Calculated properties

Pd6Pt (space group C2/m) (on the lattice of Rh6Pt) was studied in DFT-r2SCAN, where its density of states within about 0.2 eV of the Fermi level equals 1.821 states/eV per atom, its shear modulus (Hill average) equals 65.02 GPa, its Young's modulus (Hill average) equals 181.3 GPa, its Poisson's ratio (Hill average) equals 0.394, its longitudinal speed of sound in a polycrystal equals 5.125 km/s and its transverse speed of sound in a polycrystal equals 2.141 km/s.
Within DFT-r2SCAN, Al6VCrMn8 (space group No. 139) (remark: doubtful) is found to have a transverse speed of sound in a polycrystal of 3.523 km/s and an elastic Debye temperature of 480.8 K.
Within DFT-r2SCAN, lead metastannate (space group No. 148) (external pressure of 6 GPa) is found to have an enthalpy relative to the Fd-3m structure of -114.8 meV/atom.
Within DFT-PBEsol, Co3Pt4Cu5 (space group P3m1) (+0.75% uniaxial strain along [11-20]) is found to have a net moment of 0.47 μB per atom.
Within DFT-r2SCAN, Ca4PtAg (space group C2/c) is found to have a volume of 30.0 Å³ per atom.
HfZrIn6 (space group P4/nmm) was studied in vdW-DF-cx (remark: doubtful: it includes the strain energy of another functional's geometry), where its energy of formation equals -0.19 eV per atom.
MoNi2Si2 (space group No. 139) was studied in SevenNet-l3i5 (machine-learned potential), where its elastic constant C11 equals 182.5 GPa, its elastic constant C12 equals 291.5 GPa, its elastic constant C13 equals 204.3 GPa, its elastic constant C33 equals 366.4 GPa and its elastic constant C44 equals 27.26 GPa.
Within HISS, Ca2MgPt4Ge3 (space group No. 115) (under biaxial strain of -3% in the (110) plane, other dimensions fixed) is found to have a density of states within about 0.2 eV of the Fermi level of 0.370 states/eV per atom.